{"compound": "AlClI2 adsorbate on the aluminum-terminated (001) face of θ-CuAl2", "method": "rev-vdW-DF2", "vibrational zero-point energy change accompanying adsorption [eV]": 0.01, "total net Bader charge summed over the adsorbate atoms [e]": -1.12, "work function change upon adsorption at one adsorbate per 1.46 nm² [eV]": 0.64, "largest harmonic frequency of the adsorbed species [1/cm]": 492}
{"compound": "HCl adsorbed on Si-terminated NiSi2(111)", "method": "rev-vdW-DF2", "vibrational zero-point energy change accompanying adsorption [eV]": 0.02, "total net Bader charge summed over the adsorbate atoms [e]": -0.07, "work function change upon adsorption at one adsorbate per 1.15 nm² [eV]": 0.36, "largest harmonic frequency of the adsorbed species [1/cm]": 2603}
{"compound": "Al(CH3)ClF on Al-terminated RuAl(100)", "method": "rev-vdW-DF2", "vibrational zero-point energy change accompanying adsorption [eV]": 0.02, "total net Bader charge summed over the adsorbate atoms [e]": -0.43, "work function change upon adsorption at one adsorbate per 1.07 nm² [eV]": 0.50, "largest harmonic frequency of the adsorbed species [1/cm]": 2995}
{"compound": "Mo((CH3)3CN)2(N(CH3)2)2 adsorbed on Si-terminated tetragonal MoSi2(112)", "method": "rev-vdW-DF2", "vibrational zero-point energy change accompanying adsorption [eV]": 0.11, "total net Bader charge summed over the adsorbate atoms [e]": -0.96, "work function change upon adsorption at one adsorbate per 1.65 nm² [eV]": -1.13, "largest harmonic frequency of the adsorbed species [1/cm]": 3057}
{"compound": "SiO adsorbed on the Al/Co-terminated CoAl(110) surface", "method": "rev-vdW-DF2", "vibrational zero-point energy change accompanying adsorption [eV]": 0.04, "total net Bader charge summed over the adsorbate atoms [e]": -0.74, "work function change upon adsorption at one adsorbate per 0.91 nm² [eV]": -0.02, "largest harmonic frequency of the adsorbed species [1/cm]": 670}
{"compound": "surface-bound CH3 on PtSi (011) in the b < a < c axis setting, Si-terminated", "method": "rev-vdW-DF2", "vibrational zero-point energy change accompanying adsorption [eV]": 0.17, "total net Bader charge summed over the adsorbate atoms [e]": -0.61, "work function change upon adsorption at one adsorbate per 1.58 nm² [eV]": -0.18, "largest harmonic frequency of the adsorbed species [1/cm]": 3026}
{"compound": "SiF2 adsorbed on Ir(211)", "method": "rev-vdW-DF2", "vibrational zero-point energy change accompanying adsorption [eV]": 0.06, "total net Bader charge summed over the adsorbate atoms [e]": 0.55, "work function change upon adsorption at one adsorbate per 1.09 nm² [eV]": 0.41, "largest harmonic frequency of the adsorbed species [1/cm]": 867}
{"compound": "TiCl3 on the Si-terminated (021) facet of TiSi2 in the C49 structure (axis convention a < c < b)", "method": "rev-vdW-DF2", "remark": "the surface itself rearranges", "vibrational zero-point energy change accompanying adsorption [eV]": 0.04, "total net Bader charge summed over the adsorbate atoms [e]": -0.45, "work function change upon adsorption at one adsorbate per 1.36 nm² [eV]": 0.07, "largest harmonic frequency of the adsorbed species [1/cm]": 449}
{"compound": "SiF2I2 adsorbed on Si-terminated MnP-type RhSi(011) (axes b < a < c)", "method": "rev-vdW-DF2", "vibrational zero-point energy change accompanying adsorption [eV]": 0.01, "total net Bader charge summed over the adsorbate atoms [e]": 0.06, "work function change upon adsorption at one adsorbate per 1.58 nm² [eV]": -0.16, "largest harmonic frequency of the adsorbed species [1/cm]": 909}
{"compound": "SiF3CH3 adsorbed on Ni-terminated δ-Ni2Si(100) (axes b < a < c)", "method": "rev-vdW-DF2", "vibrational zero-point energy change accompanying adsorption [eV]": 0.01, "total net Bader charge summed over the adsorbate atoms [e]": -0.05, "work function change upon adsorption at one adsorbate per 1.05 nm² [eV]": -0.33, "largest harmonic frequency of the adsorbed species [1/cm]": 3034}
{"compound": "C2H2/Mo(111)", "method": "rev-vdW-DF2", "vibrational zero-point energy change accompanying adsorption [eV]": 0.01, "total net Bader charge summed over the adsorbate atoms [e]": -1.44, "work function change upon adsorption at one adsorbate per 1.2 nm² [eV]": -0.11, "largest harmonic frequency of the adsorbed species [1/cm]": 2566}
{"compound": "CH2CHCCH adsorbed on Al/Rh-terminated RhAl(110)", "method": "rev-vdW-DF2", "vibrational zero-point energy change accompanying adsorption [eV]": 0.04, "total net Bader charge summed over the adsorbate atoms [e]": -1.08, "work function change upon adsorption at one adsorbate per 1.01 nm² [eV]": -0.61, "largest harmonic frequency of the adsorbed species [1/cm]": 3052}
{"compound": "H2O on Si-terminated Mo3Si(110)", "method": "rev-vdW-DF2", "vibrational zero-point energy change accompanying adsorption [eV]": 0.09, "total net Bader charge summed over the adsorbate atoms [e]": 0.00, "work function change upon adsorption at one adsorbate per 1.35 nm² [eV]": -0.36, "largest harmonic frequency of the adsorbed species [1/cm]": 3634}
{"compound": "Ni(CH2CHCH2)2/Ni(111)", "method": "rev-vdW-DF2", "vibrational zero-point energy change accompanying adsorption [eV]": -0.1, "total net Bader charge summed over the adsorbate atoms [e]": -0.42, "work function change upon adsorption at one adsorbate per 0.85 nm² [eV]": -1.31, "largest harmonic frequency of the adsorbed species [1/cm]": 3075}
{"compound": "atomic Zn adsorbed on Rh(111)", "method": "rev-vdW-DF2", "vibrational zero-point energy change accompanying adsorption [eV]": 0.02, "total net Bader charge summed over the adsorbate atoms [e]": 0.32, "work function change upon adsorption at one adsorbate per 1.01 nm² [eV]": -0.42, "largest harmonic frequency of the adsorbed species [1/cm]": 174}
{"compound": "CH3CCH adsorbed on Ru(0001)", "method": "rev-vdW-DF2", "vibrational zero-point energy change accompanying adsorption [eV]": 0.02, "total net Bader charge summed over the adsorbate atoms [e]": -0.61, "work function change upon adsorption at one adsorbate per 1.02 nm² [eV]": -0.59, "largest harmonic frequency of the adsorbed species [1/cm]": 3008}